Within GGA-PBE, Ti6AlSiC4 (space group P-6m2) (+1% uniaxial strain along [1-100]) is found to have a lattice constant a of 3.098 Å, a lattice constant c of 18.14 Å, a density of 4.324 g/cm³, a mean distance to the nearest neighbour of 2.221 Å, a shortest distance from Si to its first shell of neighbours of 2.710 Å and a longest distance from Si to its first shell of neighbours of 2.714 Å. In the lab, unstrained Ti3Si0.5Al0.5C2 (alloy, P63/mmc) shows a density of 4.35 g/cm³ (polycrystal, 298 K).

monoclinic ordered Cd0.75Zn0.25Se (space group Pc, #7) was studied in GGA-PBEsol, where its hole mass (harmonic mean over directions) equals 0.177 m_e and its energy relative to the P21 order equals 2.733 meV/atom.

spinel zinc gallate (uniaxial [111] strain of +2.4%) was studied in PET-MAD-S 1.6 (machine-learned potential), where its energy relative to the unstrained cell equals 5.209 meV/atom and its uniaxial stress, positive in tension equals 6.853 GPa.

Ag2CuSn (space group Pmn21) (at 8 GPa) was studied in GGA-PBE, where its calculated band gap equals 0.00 eV.

Within GGA-PBE, LiFeSnO4 (space group I-4m2) (remark: doubtful) is found to have an electron effective mass of 6.63 m_e.

Within GFN1-xTB (tight binding), monoclinic AlGa3P3As (space group Cm, #8) (uniaxial [010] strain of -1.5%) is found to have a volume of 22.3 Å³/atom.

Within GGA-PBEsol, trigonal NaK3Te2O6 (space group P-3, #147) (ε_biax = -1.2% in the (0001) plane) is found to have a strain normal to the (0001) plane of 0.325 %.

Within EAM (force field), orthorhombic ReW3 (space group Immm, #71) (uniaxial [001] strain of +1.5%) is found to have a volume of 15.2 Å³/atom.

trigonal GaAuTe2 (space group P-3m1, #164) was studied in PET-OMat-S (machine-learned potential), where its elastic constant C11 equals 54.48 GPa, its elastic constant C12 equals 43.50 GPa, its elastic constant C13 equals 38.08 GPa, its elastic constant C33 equals 95.32 GPa and its elastic constant C44 equals 1.89 GPa.

Within GGA-PBE, PrY7MnIn3 (space group P63mc) is found to have a volume of 28.2 Å³/atom.

Within MACE-MPA-0 (machine-learned potential), Cu2ZnSiSe4 (space group I-4) is found to have a volume of 21.9 Å³/atom.

Within PET-MAD-S 1.6 (machine-learned potential), hexagonal NbTa2N3 (space group P-62m, #189) (under +1.5% shear between [1-100] and [11-20]) is found to have an energy relative to the unstrained cell of 1.235 meV/atom and a shear stress of 2.287 GPa.

rhombohedral Sn2Cu3Co3 (space group R3m, #160) was studied in GGA-PBE, where its formation energy equals 0.13 eV/atom.

tetragonal Ni3Pt3Mn2 (space group P4mm, #99) (uniaxial [100] strain of +3%) was studied in LDA, where its density of states within about 0.2 eV of the Fermi level equals 1.141 states/eV per atom, its spin polarisation near the Fermi level equals 23.37 % and its largest spin moment on one atom equals 3.332 μB.

monoclinic Zn3BeTe4 (space group Pm, #6) was studied in GGA-PBE, where its energy relative to the Cm order with 42% unlike pairs equals 5.340 meV/atom.

Within GGA-PBEsol, ScRh (space group Pm-3m) (on the lattice of YRh) is found to have a bulk modulus of 64 GPa.

Within GGA-PBEsol, rhombohedral Pb2Fe3 (space group R-3m, #166) is found to have a magnetic moment of 1.29 μB/atom.

Within GGA-PBEsol, HfSi3C4 (space group P3m1) is found to have a formation energy of -0.12 eV/atom.

Within SCAN, an ultrathin sheet of BiSbSe3 is found to have an ionization potential of 5.66 eV.

Within GGA-PBE, monoclinic TiTa2CN2 (space group Cm, #8) is found to have a density of states within about 0.4 eV of the Fermi level of 0.391 states/eV per atom.

Within SevenNet-l3i5 (machine-learned potential), cubic RuRe (space group Pm-3m, #221) is found to have a volume of 14.4 Å³/atom.

Li2NbVO6 (space group R3) was studied in SevenNet-l3i5 (machine-learned potential), where its volume equals 11.0 Å³/atom.

Within vdW-DF-cx, LaYSc2O6 (space group Cm) (+2% biaxial strain in the (001) plane) is found to have an electron effective mass of 1.47 m_e.

AlInGa4As6 (space group Cm) (+3.6% biaxial strain in the (001) plane) was studied in PBE0@PBE (remark: doubtful: a single step from semilocal orbitals may not be sound here), where its calculated band gap equals 0.63 eV.